Simulation summary

| crystal | symmetry | theory | result |
|---|---|---|---|
| Na₄OsO₅ | I4 | r2SCAN meta-GGA | effective hole mass parallel to the ab plane 3.7 m₀; mh* along c 15 m₀ |
| Na3USn2S6 | C2/m | r2SCAN meta-GGA | a-axis hole effective mass 0.63 m₀; mh* along b 0.64 m₀; mh* (⊥ ab plane) 33 m₀ |
| Cs3PtO4 | I4/mmm | r2SCAN meta-GGA | effective hole mass parallel to the ab plane 9.2 m₀; mh* along c 5.9 m₀ |
| PrSF | P4/nmm | r2SCAN meta-GGA | effective hole mass parallel to the ab plane 0.48 m₀; mh* along c 4.9 m₀ |